{"formula": "B1 Li1 O4 Sn1", "sg": "I-4, no. 82", "xc": "HSE06 hybrid DFT", "computed direct gap E_g,dir [eV]": 5.035}
{"formula": "S2 Se1 Te1 Zn4", "sg": "Pm, no. 6", "xc": "Stillinger-Weber (force field)", "B_0 [GPa]": 86}